Computed values

Crystal	Space group	Functional	Computed E_g^SOC [eV]
cubic NbRhIrCu	F-43m	r2SCAN	0.00